Computed values

Fe7Co4Ni3 in P4/mmm, -1.5% [001] uniaxial strain | PBEsol | unit cell dimension a: 2.873 Å | c: 18.62 Å | theoretical density: 8.675 g/cm3 | average nearest-neighbour interatomic distance: 2.425 Å | d_min(Ni–first shell): 2.427 Å | d_max from Ni to its first coordination shell: 2.873 Å
ordered Ni3Ga0.5Al0.5 in P4/mmm, +1.5% (001) biaxial strain | PBEsol | unit cell dimension a: 3.576 Å | c: 6.913 Å | theoretical density: 8.432 g/cm3 | average nearest-neighbour interatomic distance: 2.486 Å | d_min(Ga–first shell): 2.488 Å | d_max from Ga to its first coordination shell: 2.529 Å
SnSi4CGe4 in R3m | PBE | unit cell dimension a: 3.883 Å | c: 48.24 Å | theoretical density: 4.221 g/cm3 | average nearest-neighbour interatomic distance: 2.345 Å
potassium yttrium tetrafluoride (KYF4) in R-3m | PBEsol | unit cell dimension a: 3.961 Å | c: 20.75 Å | theoretical density: 3.604 g/cm3 | average nearest-neighbour interatomic distance: 2.287 Å; vs experiment: KYF4 (trigonal, P31): density 3.49 g/cm³ (300 K)